Computed values

At the r2SCAN+U+rVV10 level, RbSrMnCl<sub>5</sub> (C2/c, #15) shows a formation energy of -2.19 eV per atom.
At the r2SCAN+rVV10 level, Na<sub>2</sub>PdBr<sub>5</sub> (Cmcm, #63) shows a Pd 4d orbital occupancy per atom of 8.7, an occupied Pd 4d band centre relative to E<sub>F</sub> of -3.16 eV, a Br 4p orbital occupancy per atom of 5.4 and an occupied Br 4p band centre relative to E<sub>F</sub> of -2.32 eV.
According to r²SCAN, Sr<sub>4</sub>Sn<sub>5</sub>Ge<sub>2</sub> (P2/m, #10) has a spectral extent of optical hyperbolicity of 0.00 eV and an average interband ε₂ between 800 and 2500 nm of 33.
According to r²SCAN, Co<sub>2</sub>CuGa<sub>3</sub> (P4/mmm, #123) has a Co-site V<sub>zz</sub> of -1.01 ×10²¹ V/m², an EFG asymmetry parameter η at the Co site of 0.00, a modulus of the cobalt nuclear quadrupole coupling e²Qq/h of 10.2 MHz, a highest Co NQR frequency of 2.19 MHz, a Cu-site V<sub>zz</sub> of -1.00 ×10²¹ V/m² and an EFG asymmetry parameter η at the Cu site of 0.00.
At the r²SCAN level, CaSnN2 (R-3m) shows a shear modulus G of 103 GPa, a Young's modulus of elasticity of 255 GPa, a Poisson's ratio of 0.23, a ρ of 5.94 g/cc, a bulk modulus of elasticity of 158 GPa and a universal anisotropy factor A<sub>U</sub> of 0.20.
At the r²SCAN level, Ca<sub>2</sub>GaVO<sub>6</sub> (P2<sub>1</sub>/c, #14) shows a Ca-site V<sub>zz</sub> of -1.95 ×10²¹ V/m², an EFG asymmetry parameter η at the Ca site of 0.65, a modulus of the calcium nuclear quadrupole coupling e²Qq/h of 1.92 MHz, a highest Ca NQR frequency of 0.394 MHz, a Ga-site V<sub>zz</sub> of -0.50 ×10²¹ V/m² and an EFG asymmetry parameter η at the Ga site of 0.43.
At the r2SCAN+U level, SrMn(CO<sub>3</sub>)<sub>2</sub> (R-3, #148) shows a Curie–Weiss θ of -23 K.
At the r2SCAN+U level, LaNiO<sub>2</sub>(O<sub>2</sub>) (P-1, #2) shows a La-site V<sub>zz</sub> of 9.59 ×10²¹ V/m², an EFG asymmetry parameter η at the La site of 0.42, a modulus of the lanthanum nuclear quadrupole coupling e²Qq/h of 47.8 MHz, a highest La NQR frequency of 10.0 MHz, a Ni-site V<sub>zz</sub> of -9.38 ×10²¹ V/m² and an EFG asymmetry parameter η at the Ni site of 0.25.
At the r²SCAN level, Na<sub>3</sub>SiO<sub>3</sub>(OH)·H<sub>2</sub>O (P2<sub>1</sub>/c, #14) shows a H 1s orbital occupancy per atom of 0.4, an occupied H 1s band center relative to the valence band maximum of -6.87 eV, a Si 3p orbital occupancy per atom of 0.9, an occupied Si 3p band center relative to the valence band maximum of -3.29 eV, an O 2p orbital occupancy per atom of 5.2 and an occupied O 2p band center relative to the valence band maximum of -2.27 eV.
At the HSE06 level, Na3Sc2USe6 (C2/m) shows a theoretical direct gap E<sub>g</sub>^dir of 0.97 eV.
At the HSE06 level, K6MgH8 (Fm-3m) shows a theoretical band gap of 3.35 eV.
At the r²SCAN level, V<sub>4</sub>Al<sub>3</sub> (I4/mmm, #139) shows a total magnetic moment per atom of 0.00 μB per atom.
According to r²SCAN, Ba<sub>2</sub>AuZn<sub>2</sub> (C2/m, #12) has a Ba 5d PDOS at E<sub>F</sub> (states/eV/Ba atom) of 1.02, an Au 5d PDOS at E<sub>F</sub> (states/eV/Au atom) of 0.046 and a Zn 3d PDOS at E<sub>F</sub> (states/eV/Zn atom) of 0.005.
At the r²SCAN level, LiMgPtAl (F-43m) shows an ε″ (interband, 3 eV) of 2.6 and an ε″ (interband, 5 eV) of 8.5.
At the r²SCAN level, Cs2LiLa(BO3)2 (Pbcm) shows a 44 component of the elastic stiffness tensor in Voigt notation of 18.4 GPa, a 55 component of the elastic stiffness tensor in Voigt notation of 25.5 GPa and a 66 component of the elastic stiffness tensor in Voigt notation of 23.6 GPa.
At the r²SCAN level, La<sub>2</sub>Mg<sub>2</sub>Ru (C2/c, #15) shows a La 5d orbital occupancy per atom of 2.5, an occupied La 5d band centre relative to E<sub>F</sub> of -1.63 eV, a La 4f orbital occupancy per atom of 0.2, an occupied La 4f band centre relative to E<sub>F</sub> of -1.57 eV, a Ru 4d orbital occupancy per atom of 7.6 and an occupied Ru 4d band centre relative to E<sub>F</sub> of -2.09 eV.
At the r²SCAN level, BaAl2Sn2 (Pnma) shows a ρλ along the worst axis of 159 ×10⁻¹⁶ Ω m².
At the r²SCAN level, LaPd<sub>2</sub>In<sub>5</sub> (Immm, #71) shows a La-site V<sub>zz</sub> of 11.5 ×10²¹ V/m², an EFG asymmetry parameter η at the La site of 0.04, a modulus of the lanthanum nuclear quadrupole coupling e²Qq/h of 57.5 MHz, a highest La NQR frequency of 12.3 MHz, a Pd-site V<sub>zz</sub> of 0.96 ×10²¹ V/m² and an EFG asymmetry parameter η at the Pd site of 0.23.
According to r²SCAN, BaPd<sub>6</sub>As<sub>4</sub> (P-6m2, #187) has an ε″ (interband, 3 eV) of 10 and an ε″ (interband, 5 eV) of 7.3.
According to r2SCAN+rVV10, C<sub>15</sub>H<sub>11</sub>FO (Cc, #9) has an atomic volume of 9.3 Å³/atom.
According to r²SCAN, ErFe2Si2 (I4/mmm) (remark: metallic, and in good metals electrons carry most of the heat) has a Pugh's ductility index (B/G) of 1.87, a v<sub>l</sub> of 5.62 km/s, a transverse sound velocity of 3.14 km/s, a Debye-averaged speed of sound of 3.50 km/s, a Debye temperature θ<sub>D</sub> of 420 K and a theoretical minimum κ<sub>L</sub> of 1.1 W m-1 K-1.
At the r2SCAN+U level, Cs5CdNi4F15 (P63/mmc) shows a density of states effective mass for electrons of 15 m0, an effective DOS N<sub>c</sub> (T = 300 K) of 1.5e+21 cm^-3, an energy difference from the first conduction band to the next with the same spin of 0.00 eV, a m*<sub>DOS</sub>,h of 16 m0, an effective valence band density of states (300 K) of 1.7e+21 cm^-3 and an E(VB) − E(VB−1) in the spin channel of the valence-band maximum of 0.00 eV.
At the r²SCAN level, TiCuSiAs (P4/nmm) shows a L* value of 75, a CIE a* of 0.00, a CIE 1976 b* coordinate of 1 and a chroma (C*<sub>ab</sub>) of 1.
According to r²SCAN, K<sub>2</sub>PtU<sub>3</sub>O<sub>12</sub> (R-3m, #166) has a ΔE<sub>hull</sub> of 73 meV atom⁻¹, an energy of cohesion of 5.85 eV per atom, a ρ of 6.09 g/cc and a heat of formation with spin-orbit effects included of -2.684 eV per atom.